First-principles data

CICO on Ru(0001) by optB88-vdW//rev-vdW-DF2 (remark: the same calculation in rev-vdW-DF2 missed its lab check; some starts fell apart, so it may be short-lived) -> formation energy (against H2O(g), CH4(g), HI(g) and H2(g)) 5.21 eV
F on O's site in amorphous InGaZnO4 (cooled at 270 K/ps), at an O site originally bonded to Ga at 1.90 Å, Zn at 1.98 Å, Zn at 2.05 Å, In at 2.19 Å, Fermi level at the conduction band minimum, against ½F2 and ½O2 by HISS (remark: a learned potential made the glass; not checked against measurements; one site in one model; includes a lasting rearrangement of the glass) -> formation energy (charge -1) 0.51 eV